With DFT (PBEsol), we obtain for Ba3CaS4 [Pm-3m] a volume of 29.8 Å³/atom. With r2SCAN meta-GGA, we obtain for cubic Mg₂Ge (-1% (111) biaxial strain) a volume of 21.0 Å³/atom. Calculations on monoclinic MgAl₂Nb₆C₃ [Cm, monoclinic] (Cm-ordered, unlike-pair fraction 33%) with r2SCAN+D3(BJ) yield a volume of 14.8 Å³/atom. With rev-vdW-DF2, we obtain for B4NP2As [Pmm2] (at 1 GPa) a volume of 14.1 Å³/atom.